Compound & Symmetry & System & Theory & Remark & Result \\
\hline
tetragonal PtNi₈ & I4/mmm & (1 0 0) face, 15.0 Å thick film & DFT-PBEsol & - & average nearest-neighbor distance ⟨dNN⟩ 2.416 Å; film thickness (nucleus to nucleus) 13.52 Å; shortest interatomic distance 2.336 Å \\
ScMnSi & - & (100) film, about 8 Å thick (on the ordered crystal's own axes), with V for the outermost Mn & DFT-PBEsol & - & average nearest-neighbor distance ⟨dNN⟩ 2.498 Å; thickness d from the bottommost to the topmost atom 5.464 Å; substituent–host NN distance in the slab 2.396 Å \\
orthorhombic In₅GaP₃As₃ & Pmm2 & phosphorus-site nitrogen (site 3 of 3), 1 out of 6 & DFT-r2SCAN & - & substitution energy 1.39 eV \\
Cd7S2Se3Te2 & Cm & Cl substituting for Te (site 1 of 2), 1 in 6 & vdW-DF3-opt2 & doubtful: it includes the strain energy of another functional's geometry & substitution energy -0.55 eV \\